At the r2SCAN on HSE06 geometries level, chlorine at the oxygen position next to scandium at the zirconium position in m-zirconium oxide (charge -1, spin 1/2, on the O site with 3 Zr at a mean 2.09 Å, about C1 symmetry, nucleus: Zr with 7 O at 2.05 to 2.30 Å, 3.29 Å from the atom with the most spin) (remark: hardly checked against measurements for such a metal; the orbital term is left out, and may be large; the isotropic part lacks core polarization; in a test radical the isotropic part was over 25% off the all-electron value) shows an axial ⁹¹Zr hyperfine coupling b (A∥ = a + 2b) of -0.81 MHz.